DFT results

When the clean MgO(100) surface with an adsorbed Fe_4 cluster (lowest form found, unreacted with the surface) is calculated with HSE06+D3(BJ)//r2SCAN+rVV10 (remark: the same calculation in r2SCAN+rVV10 missed its lab check; a larger cell may hold a lower, longer shape), the per-atom dissociation energy of the supported cluster into isolated adatoms is 0.43 eV, the mean adsorption energy per atom relative to free atoms (positive = exothermic) is 1.87 eV and the reaction energy for dissociation into adsorbed fragments of 2 and 2 atoms is 2.10 eV.

We ran r²SCAN on cleavage fracture on a (111) plane decorated with Nb_Ir substitutional defects in iridium (space group Fm-3m) (3.91 Nb per nm² or 1 per 4 primitive cells of the plane, neutral cell, cut between atomic planes 2.22 Å apart) (remark: not checked against measurements) and found that its rigid ΔW_sep per Nb atom (doped minus pure crystal) is 0.38 eV, its theoretical cohesive strength for rigid-block separation is 42.8 GPa and its change in peak cohesive stress (σ_max − σ_max,pure)/σ_max,pure is 0.7 %.

We ran r²SCAN on B on C's site next to Ge on C's site in C (space group Fd-3m) (in its lowest form at each charge) and found that its Ω_rel at q = 0 is 12.4 Å3, its formation energy sensitivity to equibiaxial tensile strain in the (001) plane for the defect with charge 0, ∂E_form/∂ε is -621 meV/%, its minimum ∂E_form/∂ε over orientations, uniaxial tension along [110] with lateral relaxation, charge state 0 is -344 meV/% and its rate of change of the formation energy with uniaxial-stress tensile strain along [110], q = 0, highest value over orientations is -268 meV/%.

When Ni(CH2CHCH2)2 adsorbed on Cl-precovered (7.8 nm⁻²) Si-terminated NiSi2(111) (1.15 nm² cell) is calculated with rev-vdW-DF2 (remark: it may split as it lands), the max. Ni-C bond length (adsorbate) is 2.03 Å and the d_C–C of the adsorbed species is 1.41 Å.

When brittle cleavage parallel to the (111) crystallographic plane of indium phosphide (space group F-43m) (cut between atomic planes 2.56 Å apart, with In outermost on one side and P on the other) is calculated with PBEsol on rescaled r2SCAN geometries (remark: not checked against measurements), the critical stress σc for rigid cleavage, estimated at the r²SCAN peak-stress opening is 15.1 GPa.

We ran HSE06 on r2SCAN geometries on an H atom (neighbours In at 1.78 Å (which has 4 O); nearest O at 2.49 and 2.50 Å) at interstitial H (charge -1; as H on metal; nearest metals In at 1.8 Å, Zn at 2.5 Å, Ga at 2.9 Å, In at 3.1 Å and Ga at 3.1 Å) in a-InGaZnO4 (cooling rate 3 K/ps) (remark: such values missed their lab check, which had only other elements; a learned potential made the glass; usually not the lowest form at this charge; includes a lasting rearrangement of the glass) and found that its nuclear quadrupole coupling constant C_Q of ²H is 0.055 MHz and its η (EFG) is 0.08.

When an O atom (bonded to 1 Al at 1.81 Å and 2 Hf at 2.16 to 2.33 Å; bonded to the added Al; 1.9 Å into the monoclinic HfO2 from the interface) at an O vacancy with 2 Al in place of 2 Hf beside it (charge 0; 1.3 Å into the monoclinic HfO2 from the interface) in a stack of m-HfO2(001) on a-SiO2 is calculated with r2SCAN ΔSCF on HSE06 geometries (remark: atoms' shifts narrowly missed their lab check; one small model of the interface), the O 1s core-level shift (CLS) referenced to the mean binding energy within the m-HfO2 in the absence of the defect is -0.43 eV.

When trisilylamine adsorbed on bare monoclinic HfO2(001) (coverage 0.95 per nm², intact) is calculated with ωB97M-V//r2SCAN+rVV10 (remark: not checked against measurements; the surface is metastable, as it has a lower form; at best metastable, as a reacted form is lower in r2SCAN+rVV10; a bond of the surface opens), the adsorption energy, defined as E(adsorbate/surface) − E(surface) − E(free adsorbate) is -1.98 eV.